Simulation summary

r2SCAN run on BaAg2PtSi (I4mm) finished: resistivity times mean free path, ρλ (along c) = 20.08 10⁻¹⁶ Ω m²
r2SCAN run on Hf2TiCN (No. 160) finished: resistivity times mean free path, ρλ (along c) = 16.32 10⁻¹⁶ Ω m²
PBEsol run on Mg5Ga (No. 155) finished: resistivity times mean free path, ρλ (along c) = 10.33 10⁻¹⁶ Ω m²
PBEsol run on HfPdAgSi2 (No. 119), in the unit cell of HfPdCuSi2 finished: resistivity times mean free path, ρλ (along c) = 12.88 10⁻¹⁶ Ω m²
PBEsol run on Ag2Cu (No. 194), in the unit cell of Pt2Cu finished: resistivity times mean free path, ρλ (along c) = 8.294 10⁻¹⁶ Ω m²
PBEsol run on Zr4Au (No. 139) finished: resistivity times mean free path, ρλ (along c) = 21.36 10⁻¹⁶ Ω m², Poisson's ratio (Hill average) = 0.336, longitudinal speed of sound in a polycrystal = 4.373 km/s, transverse speed of sound in a polycrystal = 2.174 km/s, elastic Debye temperature = 263.1 K
r2SCAN run on Au2In3Ag (R3m) finished: resistivity times mean free path, ρλ (along c) = 14.54 10⁻¹⁶ Ω m²
r2SCAN run on LaTaNi2Ge2 (P-3m1) finished: resistivity times mean free path, ρλ (along c) = 23.27 10⁻¹⁶ Ω m²
PBEsol run on ZrRuZn2 (P4/mmm), on the lattice of ZrRuAu2 finished: resistivity times mean free path, ρλ (along c) = 12.56 10⁻¹⁶ Ω m²
PBEsol run on Li2Si (No. 166) finished: resistivity times mean free path, ρλ (along c) = 57.78 10⁻¹⁶ Ω m²
PBEsol run on Mg4CuSi (No. 97) finished: resistivity times mean free path, ρλ (along c) = 11.57 10⁻¹⁶ Ω m²
PBEsol run on AgLaSn (No. 129) finished: resistivity times mean free path, ρλ (along c) = 58.60 10⁻¹⁶ Ω m²
r2SCAN run on YTiPt (No. 129) finished: resistivity times mean free path, ρλ (along c) = 15.00 10⁻¹⁶ Ω m²
r2SCAN run on RuRh2Al3 (P4/mmm) finished: resistivity times mean free path, ρλ (along c) = 19.29 10⁻¹⁶ Ω m²
PBEsol run on Sc3Pd2Mg (No. 123) finished: resistivity times mean free path, ρλ (along c) = 26.45 10⁻¹⁶ Ω m²
r2SCAN run on ZrVSi (No. 129), in the unit cell of NbVSi finished: resistivity times mean free path, ρλ (along c) = 22.54 10⁻¹⁶ Ω m²
r2SCAN run on BaZn2SiSn (No. 107), in the unit cell of BaZn2AlSn finished: resistivity times mean free path, ρλ (along c) = 56.20 10⁻¹⁶ Ω m²
PBEsol run on W2CuPt (No. 123) finished: resistivity times mean free path, ρλ (along c) = 8.807 10⁻¹⁶ Ω m², Poisson's ratio (Hill average) = 0.342
r2SCAN run on SrMg3Cu2 (No. 191) finished: resistivity times mean free path, ρλ (along c) = 8.327 10⁻¹⁶ Ω m²
r2SCAN run on HfAg5 (No. 189) finished: resistivity times mean free path, ρλ (along c) = 10.30 10⁻¹⁶ Ω m²
r2SCAN run on Hf4PtRh (P4/mmm) finished: resistivity times mean free path, ρλ (along c) = 12.73 10⁻¹⁶ Ω m²
r2SCAN run on CaZnSi (No. 129) finished: resistivity times mean free path, ρλ (along c) = 497.1 10⁻¹⁶ Ω m²
PBEsol run on MgSn5 (No. 155) finished: resistivity times mean free path, ρλ (along c) = 10.06 10⁻¹⁶ Ω m²
r2SCAN run on BaAg2P2 (No. 139) (remark: doubtful: two programs disagree under PBEsol) finished: resistivity times mean free path, ρλ (along c) = 77.96 10⁻¹⁶ Ω m²
r2SCAN run on LaIrP (I41md) finished: resistivity times mean free path, ρλ (along c) = 25.00 10⁻¹⁶ Ω m²
r2SCAN run on La2Ge2Te (R-3m) finished: resistivity times mean free path, ρλ (along c) = 83.14 10⁻¹⁶ Ω m²
r2SCAN run on CaMgYZn (P4mm) finished: resistivity times mean free path, ρλ (along c) = 16.83 10⁻¹⁶ Ω m²
r2SCAN run on Sr2Ir3Cu (No. 166) finished: resistivity times mean free path, ρλ (along c) = 37.10 10⁻¹⁶ Ω m²
r2SCAN run on Hf2GaSi3 (No. 166) finished: resistivity times mean free path, ρλ (along c) = 13.23 10⁻¹⁶ Ω m²
PBEsol run on In2AgSn2 (No. 164) finished: resistivity times mean free path, ρλ (along c) = 9.508 10⁻¹⁶ Ω m²
PBEsol run on LaMo2B2N (No. 139) finished: resistivity times mean free path, ρλ (along c) = 12.11 10⁻¹⁶ Ω m²
PBEsol run on TiZn3 (No. 123) finished: resistivity times mean free path, ρλ (along c) = 13.73 10⁻¹⁶ Ω m²